Simulation summary

## Al5As2Sb3 (space group R-3m), +2% uniaxial strain along [0001]
HSE06 results
calculated band gap: 0.0 eV

## ordered Nb2.5Ta0.5W2 (space group P4/mmm, tetragonal)
r2SCAN+rVV10 results
calculated band gap: 0.0 eV